DFT results

Within r²SCAN, monoclinic Sn$_{4}$Ge$_{6}$S$_{2}$Te$_{7}$Se (Pm, no. 6) (remark: doubtful: it includes the strain energy of another functional's geometry) is found to have an energy of mixing from Sn2Ge3SSe4 and Sn2Ge3STe4 in the R3m structure of 9.726 meV/atom.